## SmHf2N3 [I4/mmm, #139], (110) face
the study of adsorption in HSE06 (starting from r2SCAN's structures) results
HSE06-calculated hydrogen adsorption energy ΔE_H: -0.60 eV
HSE06-calculated nitrogen adsorption energy ΔE_N: -0.23 eV
difference in adsorption energies (H minus N) at the HSE06 level: -0.37 eV

## Ti3V2Si3 [P63/mcm, #193], (0001) face
the study of adsorption in HSE06 (starting from r2SCAN's structures) results
HSE06-calculated hydrogen adsorption energy ΔE_H: -1.40 eV
OH adsorption energy (HSE06): -2.06 eV
ΔE_ads(H) − ΔE_ads(OH) (HSE06): 0.66 eV

## LaYPd4 [F-43m, #216], (100) face
the study of adsorption in HSE06 (starting from r2SCAN's structures) results
HSE06-calculated hydrogen adsorption energy ΔE_H: -0.782 eV

## Hf2CuGe2 [C2/m, #12], (001) face
the study of adsorption in HSE06 (starting from r2SCAN's structures) results
HSE06-calculated hydrogen adsorption energy ΔE_H: -0.541 eV

## Ca2Pt8Si [Amm2, #38], (151) face
the study of adsorption in HSE06 (starting from r2SCAN's structures) results
HSE06-calculated hydrogen adsorption energy ΔE_H: -0.916 eV
CO adsorption energy (HSE06): -2.45 eV
ΔE_ads(H) − ΔE_ads(CO) (HSE06): 1.53 eV

## Pd8SbAs2 [C2/m, #12], (51-1) face
the study of adsorption in HSE06 (starting from r2SCAN's structures) results
HSE06-calculated hydrogen adsorption energy ΔE_H: -0.39 eV
HSE06-calculated sulfur adsorption energy ΔE_S: -1.393 eV
difference in adsorption energies (H minus S) at the HSE06 level: 1.00 eV

## CuAu-ordered Ga2SbAs, (112) face
the study of adsorption in HSE06 (starting from r2SCAN's structures) results
HSE06-calculated hydrogen adsorption energy ΔE_H: 0.60 eV

## Ti2GeC MAX phase [P63/mmc], (10-10) surface
the study of adsorption in HSE06 (starting from r2SCAN's structures) results
HSE06-calculated hydrogen adsorption energy ΔE_H: 0.049 eV